{"compound": "Sb4Te3", "space_group": "No. 166", "system": "P atom occupying a Sb lattice site (site 2 of 4), 1 out of 32", "method": "rVV10", "ΔE_sub [eV]": 0.82}
{"compound": "Cr", "space_group": "Pm-3n", "system": "Mg substituting for Cr (14-fold site), 1 in 32", "method": "PET-OMAD-S (machine-learned potential)", "ΔE_sub [eV]": 2.26}
{"compound": "Co2Al3", "space_group": "No. 139", "system": "Cu atom occupying a Co lattice site, 1 out of 10", "method": "HSE06", "ΔE_sub [eV]": 0.44}
{"compound": "Rb2InBiI6", "space_group": "R3", "system": "Br substituting for I (site 2 of 2), 1 in 24", "method": "r²SCAN+D4", "ΔE_sub [eV]": -0.40}
{"compound": "Mg2Ga", "space_group": "P-62m", "system": "Ca substituting for Mg (13-fold site), 1 in 18", "method": "TM", "remark": "doubtful: it includes the strain energy of another functional's geometry", "ΔE_sub [eV]": -0.51}
{"compound": "SrCuO2", "space_group": "Cmcm", "system": "Na substituting for Sr, 1 in 8", "method": "r²SCAN+SOC", "remark": "doubtful: it includes the strain energy of another functional's geometry", "ΔE_sub [eV]": 2.96}
{"compound": "CaScCuSe3", "space_group": "No. 63", "system": "Pt atom occupying a Cu lattice site, 1 out of 6", "method": "SevenNet-0 (machine-learned potential)", "ΔE_sub [eV]": 0.19}
{"compound": "Ge3Si7C2", "space_group": "Cm", "system": "B substituting for C (next to 2 Ge and 2 Si), 1 in 6", "method": "HSE06", "remark": "doubtful: it includes the strain energy of another functional's geometry", "ΔE_sub [eV]": -0.45}
{"compound": "GeSi3", "space_group": "No. 156", "system": "Sn atom occupying a Si lattice site (site 3 of 6), 1 out of 24", "method": "PET-OMat-S (machine-learned potential)", "ΔE_sub [eV]": 0.55}
{"compound": "tantalum phosphide (TaP)", "space_group": "No. 109", "system": "Cl atom occupying a P lattice site, 1 out of 18", "method": "LDA", "remark": "doubtful: it includes the strain energy of another functional's geometry", "ΔE_sub [eV]": 1.54}
{"compound": "Hf3Sn2S5Se5", "space_group": "No. 156", "system": "In atom occupying a Sn lattice site (site 2 of 2), 1 out of 6", "method": "PBEsol", "remark": "doubtful: it includes the strain energy of another functional's geometry", "ΔE_sub [eV]": 0.19}
{"compound": "GaAl5As3Sb3", "space_group": "No. 25", "system": "Si atom occupying a Sb lattice site (site 1 of 3), 1 out of 6", "method": "PBEsol", "ΔE_sub [eV]": 0.90}